Computed values

We ran ωB97M-V//ωB97X-D3(BJ) on the pre-reactive complex in the gas-phase reaction of TaBr5 with (CH3)3CNH2 forming Ta((CH3)3CNH)Br4 and HBr (singlet state) (remark: not checked against measurements) and found that its ΔH(298 K) relative to separated reactants is -123.4 kJ/mol.
When an intermediate in the gas-phase ligand-exchange reaction ScBr3 + TiCl4 → ScBr2Cl + TiBrCl3 (singlet state, old and new bonds both present) is calculated with PBE0-D3(BJ)//ωB97X-D3(BJ) (remark: not checked against measurements), the ΔH(298 K) relative to separated reactants is -78.6 kJ/mol.